Computed values

monoclinic Y2Ta2O9 [C2/m] by MACE-MPA-0 (machine-learned potential) => formation enthalpy -3.0 eV atom⁻¹
orthorhombic MgAl3B8 [Fmmm] by DFT (PBEsol) => formation enthalpy -0.1 eV atom⁻¹
orthorhombic FeCoNi2 [Pmm2] by DFT (PBE) => formation enthalpy -0.1 eV atom⁻¹
rhombohedral ReSTe [R3m] by PBE+D3(BJ) => formation enthalpy -0.1 eV atom⁻¹